With AM05, we obtain for LaAlF₆ (#225) (under uniaxial strain of -1% in the [110] direction) an E(ε) − E(0) of 0.245 meV per atom and a uniaxial stress (+ tensile, − compressive) of -0.447 GPa.

Calculations on Cd₅Zn₂Se₂Te₅ (#160) (under uniaxial strain of +2.4% in the [0001] direction) with DFT-r2SCAN yield an E(ε) − E(0) of 3.344 meV per atom and a uniaxial stress (+ tensile, − compressive) of 1.507 GPa.

With DFT-r2SCAN, we obtain for WN (P63mc) (+0.8% biaxial strain in the (0001) plane) (remark: doubtful) an E(ε) − E(0) of 2.274 meV per atom.

With DFT-PBEsol, we obtain for beta-CuCNS (#160) (under biaxial strain of -1% in the (101̄0) plane) an E(ε) − E(0) of 1.748 meV per atom and an average in-plane stress (σxx + σyy)/2 (tensile > 0) of -1.457 GPa.

With DFT-r2SCAN, we obtain for Li₁₀SiP₂Se₁₂ (#105) (under uniaxial strain of -0.5% in the [100] direction) an E(ε) − E(0) of 0.048 meV per atom and a uniaxial stress (+ tensile, − compressive) of -0.133 GPa.

Calculations on MgCdAgInS₄ (#8) (strained +5.4% in shear between [001] and [010]) with PET-MAD-S 1.6 (machine-learned potential) yield an E(ε) − E(0) of 3.113 meV per atom and a τ of 0.793 GPa.

Calculations on Ag₂PdO₂ (#71) (under biaxial strain of -2% in the (010) plane) with DFT-PBEsol yield an E(ε) − E(0) of 5.471 meV per atom and an average in-plane stress (σxx + σyy)/2 (tensile > 0) of -3.259 GPa.

Calculations on Pt2Mo-type VNi2 (Immm) (+3.6% biaxial strain in the (001) plane, other dimensions held) with DFT-r2SCAN (remark: doubtful) yield an E(ε) − E(0) of 45.01 meV per atom.

Calculations on Hf₂Sn₃S₂Se₈ (#156) (under biaxial strain of +3% in the (0001) plane) with PET-MAD-S 1.6+D3(BJ) (machine-learned potential) yield an E(ε) − E(0) of 18.21 meV per atom and an average in-plane stress (σxx + σyy)/2 (tensile > 0) of 3.704 GPa.

With DFT-PBEsol, we obtain for BaSrPbF₆ (#44) (under uniaxial strain of +2% in the [100] direction) an E(ε) − E(0) of 1.262 meV per atom and a uniaxial stress (+ tensile, − compressive) of 1.395 GPa.

Calculations on Zn₄TeSSe₂ (#8) (under uniaxial strain of -2.4% in the [010] direction) with DFT-PBEsol yield an E(ε) − E(0) of 3.671 meV per atom and a uniaxial stress (+ tensile, − compressive) of -2.004 GPa.

Calculations on Ru3Pt2Ag (Cm) (+1% biaxial strain in the (001) plane) with PET-OMAD-S (machine-learned potential) yield an E(ε) − E(0) of 4.037 meV per atom and an average in-plane stress (σxx + σyy)/2 (tensile > 0) of 4.359 GPa.

With DFT (LDA), we obtain for TiSiGe (#43) (under uniaxial strain of +2% in the [100] direction) (remark: doubtful) an E(ε) − E(0) of 4.084 meV per atom.

Calculations on LaY₃Ag₄O₄ (#107) (under biaxial strain of -2% in the (100) plane) with MACE-MPA-0 (machine-learned potential) yield an E(ε) − E(0) of 7.753 meV per atom and an average in-plane stress (σxx + σyy)/2 (tensile > 0) of -3.349 GPa.

With PET-OMat-S (machine-learned potential), we obtain for Pd₂Ni₃GeSi₃ (#38) (strained +1.2% in shear between [010] and [100]) an E(ε) − E(0) of 0.305 meV per atom and a τ of 0.598 GPa.

Calculations on RhNi₂Cu₂Al₅ (#99) (under biaxial strain of +0.5% in the (001) plane) with DFT-PBEsol (remark: doubtful) yield an E(ε) − E(0) of 0.308 meV per atom.

With PET-OMat-S (machine-learned potential), we obtain for TiCrIrZn (F-43m) (-3% uniaxial strain along [001]) an E(ε) − E(0) of 6.252 meV per atom and a uniaxial stress (+ tensile, − compressive) of -4.824 GPa.

Calculations on Mg2Hg6S5Se3 (P3m1) (+2.4% biaxial strain in the (11-20) plane, other dimensions held) with BEEF-vdW yield an E(ε) − E(0) of 9.049 meV per atom and an average in-plane stress (σxx + σyy)/2 (tensile > 0) of 2.095 GPa.

With rev-vdW-DF2, we obtain for Ga2TeS (R3m) (-3% uniaxial strain along [1-100]) an E(ε) − E(0) of 5.555 meV per atom and a uniaxial stress (+ tensile, − compressive) of -2.207 GPa.

Calculations on ScGaAl2O6 (P-3m1) (+3% uniaxial strain along [0001]) with DFT-PBEsol yield an E(ε) − E(0) of 7.239 meV per atom and a uniaxial stress (+ tensile, − compressive) of 8.046 GPa.

With MACE-MPA-0 (machine-learned potential), we obtain for manganese monogermanide (MnGe) (#198) (under uniaxial strain of -1.5% in the [001] direction) an E(ε) − E(0) of 1.929 meV per atom and a uniaxial stress (+ tensile, − compressive) of -3.078 GPa.

Calculations on CaMg₅Se₆ (#12) (under biaxial strain of -0.8% in the (100) plane) with PET-MAD-S 1.6 (machine-learned potential) yield an E(ε) − E(0) of 1.182 meV per atom and an average in-plane stress (σxx + σyy)/2 (tensile > 0) of -1.094 GPa.

With PET-OMat-S+D3(BJ) (machine-learned potential), we obtain for In₂Ga₃As₃Sb₂ (#160) (under uniaxial strain of +1.5% in the [0001] direction) an E(ε) − E(0) of 1.760 meV per atom and a uniaxial stress (+ tensile, − compressive) of 1.344 GPa.

Calculations on L12 TaCo₃ (#221) (under uniaxial strain of -3% in the [111] direction) with EAM (force field) yield an E(ε) − E(0) of 10.36 meV per atom and a uniaxial stress (+ tensile, − compressive) of -8.852 GPa.